First-principles data

Crystal & System & Theory & Remark & Result \\
\hline
amorphous gallium-zinc oxide (2:1 Ga:Zn) & Ga atom (bonded to 4 O; 3.68 Å from the defect) at an O vacancy (charge +2; the missing O was bonded to 2 Ga and 1 Zn; nearest metals Ga at 1.9 Å, Ga at 2.1 Å, Zn at 2.5 Å, Ga at 3.4 Å and Ga at 3.5 Å) & LAK on r2SCAN geometries & such values missed their lab check; a learned potential made the glass & quadrupole interaction constant C_Q of the ⁷¹Ga nucleus 22.0 MHz \\
amorphous indium-gallium oxide (1:2 In:Ga) & Ga atom (with a share of the trapped electrons; neighbours O at 1.90, 1.91 and 1.95 Å; nearest metal In at 2.69 Å; 1.46 Å from the defect) at an O vacancy holding one H (charge -1; as H on metal; the missing O was bonded to 1 In and 2 Ga; nearest metals Ga at 1.5 Å, In at 1.6 Å, Ga at 2.3 Å, Ga at 3.3 Å and In at 3.4 Å) & HSE06 on r2SCAN geometries & such values missed their lab check; a learned potential made the glass; metals trap two of the electrons, and in HSE06 such forms are almost never as stable as charge +1 & quadrupole interaction constant C_Q of the ⁷¹Ga nucleus -19.0 MHz; asymmetry parameter η of the electric field gradient tensor 0.78 \\
amorphous gallium-zinc oxide (5:1 Ga:Zn) & Ga atom (bonded to 4 O at 1.80 to 1.90 Å) (the higher in coupling of 2 such), defect-free, melt-quenched sample 3 & r2SCAN with semicore states & such values missed their lab check; a learned potential made the glass & quadrupole interaction constant C_Q of the ⁷¹Ga nucleus 18.8 MHz \\
amorphous indium-gallium oxide (1:5 In:Ga) & Ga atom (bonded to 4 O; 2.57 Å from the defect) at interstitial H (charge -1; as a hydroxyl; nearest metals Ga at 2.6 Å, Ga at 2.6 Å, Ga at 2.8 Å, Ga at 2.8 Å and In at 3.0 Å) & LAK on r2SCAN geometries & such values missed their lab check; a learned potential made the glass; the structure isn't a minimum in HSE06; metals trap two of the electrons, and in HSE06 such forms are almost never as stable as charge +1; includes a lasting rearrangement of the glass & quadrupole interaction constant C_Q of the ⁷¹Ga nucleus 16.1 MHz \\
non-crystalline Ga2O3 & Ga atom (bonded to 5 O at 1.87 to 2.05 Å) (the higher in coupling of 2 such), defect-free, melt-quenched sample 8 & r2SCAN with semicore states & such values missed their lab check; a learned potential made the glass; the sign means little, as η is near 1 & quadrupole interaction constant C_Q of the ⁷¹Ga nucleus 13.3 MHz \\